DFT results

Crystal & System & Theory & Remark & Isotropic ¹⁷O hyperfine coupling [MHz] & Principal ¹⁷O hyperfine value (smallest in size) [MHz] & Principal ¹⁷O hyperfine value (middle in size) [MHz] & Principal ¹⁷O hyperfine value (largest in size) [MHz] \\
\hline
amorphous InGaZnO4 (cooled at 270 K/ps) & O atom (neighbours Zn at 1.91 Å (which has 3 O), Zn at 1.93 Å (4 O), Zn at 2.07 Å (4 O), In at 2.24 Å (5 O); 2.7 Å from the defect) at an O vacancy (charge +1; the missing O was bonded to 2 In, 1 Ga and 1 Zn; nearest metals Ga at 1.9 Å, Zn at 2.0 Å, In at 2.2 Å, In at 2.3 Å and Ga at 3.7 Å) & LAK on r²SCAN geometries & not checked against measurements; a learned potential made the glass; it may ionize in a larger cell; this form is never the stable one in HSE06 & -68.0 & -63.2 & -63.3 & -77.4 \\